First-principles data

diamond (carbon), indium at a substitutional site, charge +1, spin 1, about C3v symmetry, nucleus: C with 4 C at 1.51 to 1.55 Å, 2.27 Å from the atom with the most spin, mean of 3 alike by hybrid DFT (HSE06) -> carbon-13 contact hyperfine coupling 9.84 MHz, axial component b of the carbon-13 hyperfine tensor (A∥ = a + 2b) 2.33 MHz, spin-up minus spin-down electron count in the atom's Voronoi cell 0.032 electrons, PAW-sphere s spin population of the atom 0.003 electrons, p-orbital spin population in the atom's PAW sphere 0.022 electrons
4H-SiC [P63mc], P on Si's site next to vanadium (V, which isn't a vacancy) on Si's site, 4H polytype, charge 0, spin 1, on the quasi-cubic site of Si and the quasi-cubic site of Si, about C1 symmetry, nucleus: C with 3 Si at 1.84 to 1.85 Å and 1 V at 2.05 Å, 2.05 Å from the atom with the most spin by hybrid DFT (HSE06) -> carbon-13 contact hyperfine coupling -13.8 MHz, axial component b of the carbon-13 hyperfine tensor (A∥ = a + 2b) 0.60 MHz, spin-up minus spin-down electron count in the atom's Voronoi cell -0.001 electrons, PAW-sphere s spin population of the atom -0.004 electrons, p-orbital spin population in the atom's PAW sphere -0.019 electrons